crystal  system  theory  longitudinal modulus M passed to AMSET [GPa]
2H delafossite AlCuO2  temperature: 300, carriers: electrons, doping: 19  r²SCAN  307